Compound & Symmetry & System & Functional & Remark & Result & expt. \\
\hline
Cd3ZnS3Te & P3m1 & +2% uniaxial strain along [11-20], other dimensions held & CAM-B3LYP & - & theoretical smallest direct gap 3.091 eV & - \\
BiZnSrF & P4/nmm & +0.5% (001) biaxial strain & HSE06 hybrid DFT & - & theoretical smallest direct gap 0.437 eV; strain energy 0.307 meV/atom; mean in-plane stress σ_∥ (positive = tensile) 0.437 GPa & - \\
ordered In0.8Al0.2P0.6As0.4 & Imm2 & - & r2SCAN50 & - & theoretical smallest direct gap 3.333 eV; median energy of optical excitations 6.952 eV & - \\
ordered HfSe1.25S0.75 & Pm & Pm ordered phase, 33% dissimilar pairs & GLLB-SC & - & theoretical smallest direct gap 1.263 eV & - \\
C16H4Cl4N4 & P-1 & +1% biaxial strain in the (010) plane & PBEsol0 & - & theoretical smallest direct gap 2.964 eV & - \\
antifluorite Rb2O & Fm-3m & - & AM05 & - & theoretical smallest direct gap 2.186 eV & - \\
ordered AgInS1.5Te0.25Se0.25 & P1 & with the lattice vectors of Ag4Tl4S6TeSe & SCAN0 & - & theoretical smallest direct gap 2.084 eV & - \\
Ag3K3SbAs & R3m & under an applied pressure of 1.5 GPa & HISS & - & theoretical smallest direct gap 1.864 eV; median energy of optical excitations 3.805 eV & - \\
CdTiSi2O7 & C2 & on the lattice of CdZrSi2O7 & r2SCAN meta-GGA & - & theoretical smallest direct gap 2.993 eV & - \\
Sn3Ge5Si6 & Cm & - & r2SCAN meta-GGA & doubtful: the gap is so narrow that the bands may be crossed or inverted & theoretical smallest direct gap 0.108 eV & - \\
Ga2Al2BaO7 & P63/m & under an applied pressure of 4.5 GPa & GGA-PBEsol & - & theoretical smallest direct gap 4.239 eV & - \\
TlCs2Cl5 & I4mm & +0.75% [110] uniaxial strain & HSE06 hybrid DFT & - & theoretical smallest direct gap 3.707 eV; hole effective mass m_h* harmonically averaged over directions 2.784 m_e; strain energy 0.002 meV/atom; stress along the uniaxial loading direction (positive for tension) 0.039 GPa & - \\
CoCdCsH6 & P312 & under an applied pressure of 3 GPa & GLLB-SC & - & theoretical smallest direct gap 3.975 eV & - \\
ordered Hf0.5Zr0.5SeTe & P-3m1 & +1% (0001) biaxial strain & HSEsol & - & theoretical smallest direct gap 0.949 eV & - \\
Zn3Mg3S4Se2 & P3m1 & +1% [1-100] uniaxial strain & HSE06 hybrid DFT & - & theoretical smallest direct gap 3.036 eV; hole effective mass m_h* harmonically averaged over directions 0.530 m_e; strain energy 0.431 meV/atom; stress along the uniaxial loading direction (positive for tension) 0.679 GPa & - \\
cubic BaTiO3 & Pm-3m & at 12 GPa & r2SCAN meta-GGA & - & theoretical smallest direct gap 2.377 eV & BaTiO3 (Pm-3m) at ambient pressure: band gap = 3.41 eV (thermal gap from high-temperature equilibrium conductivity (above 600 C), conductivity minimum vs PO2) \\
LiLa2AgO2Se2 & P-4m2 & - & HSE06 hybrid DFT & - & theoretical smallest direct gap 3.011 eV & - \\
alpha-CF4 & - & - & MN15-L & - & theoretical smallest direct gap 8.932 eV & - \\
C26H10N4 & P-1 & under an applied pressure of 4 GPa & r2SCAN50 & doubtful: the k-mesh, or the interpolation on it, may be too coarse & theoretical smallest direct gap 2.412 eV & - \\
CH7N7O4 & Pc & under an applied pressure of 3 GPa & r2SCAN+D3(BJ) & - & theoretical smallest direct gap 2.269 eV & - \\
Cu2BiSbS2Cl4 & Amm2 & - & r2SCAN meta-GGA & - & theoretical smallest direct gap 0.686 eV & - \\
Cd5HgSTe5 & Pmm2 & - & HSE06 hybrid DFT & - & theoretical smallest direct gap 1.096 eV; hole effective mass m_h* harmonically averaged over directions 0.222 m_e & - \\
CrInO4 & P-3m1 & on the lattice of MoInO4 & HSE06 hybrid DFT & - & theoretical smallest direct gap 3.882 eV & - \\
ordered Cs2CuP0.5Sb0.5 & Amm2 & - & GW (G0W0@r2SCAN) & - & theoretical smallest direct gap 1.986 eV & - \\